* Cs2 Hg1 S4 Ti1 (Fddd): HSE06 calculated energy gap 3.46 eV
* Na3Mg2SbSe6 (C2/m): HSE06 calculated energy gap 1.11 eV